First-principles data

When Hf3MoC4 in I4/mmm, #139 is calculated with PBEsol, the bulk modulus B0 is 274 GPa.